PBEsol gives Cs3NbSeTe3 in R3m a lowest zone-centre optic mode frequency (negative when imaginary) of 28.84 cm^-1, an ε∞ (isotropic average) of 4.776 and a directionally averaged long-wavelength refractive index of 2.186. PBEsol predicts that BaCaSi4 in I-4m2 has a lowest zone-centre optic mode frequency (negative when imaginary) of 116.7 cm^-1, a phonon-limited basal-plane resistivity at room temperature of 29.94 μΩ cm, a phonon-limited electrical resistivity ρc at room temperature of 60.91 μΩ cm, a dimensionless electron–phonon coupling λel-ph of 0.394 and an electronic mean free path ℓ at room temperature of 7.346 nm. r2SCAN predicts that AuCuLu10 in I4/mmm has a lowest zone-centre optic mode frequency (negative when imaginary) of 38.55 cm^-1. HSE06 gives Au3VS3Se in R3m a lowest zone-centre optic mode frequency (negative when imaginary) of 27.80 cm^-1.